First-principles data

Q: What does G0W0@ωB97X-D3(BJ)//ωB97X-D3(BJ) give for gaseous Cr(CO)5(NH3) (name: amminepentacarbonylchromium) (remark: not checked against measurements)?
A: The IE of occupied level 7, numbered from the top with degenerate levels merged is 14.7 eV, the IE of occupied level 8, numbered from the top with degenerate levels merged is 15.2 eV, the IE of occupied level 9, numbered from the top with degenerate levels merged is 15.6 eV, the IE of occupied level 10, numbered from the top with degenerate levels merged is 16.2 eV, the IE of occupied level 11, numbered from the top with degenerate levels merged is 17.9 eV and the IE of occupied level 12, numbered from the top with degenerate levels merged is 18.1 eV.

Task: estimate the ωB97X-D3(BJ) result for the gas-phase ligand exchange TaCl5 + GeH4 → TaHCl4 + GeH3Cl.
Answer: entropy change of the reaction at 298 K and 1 bar 29.1 J/(mol K) and ΔZPVE from reactants to products 3.3 kJ/mol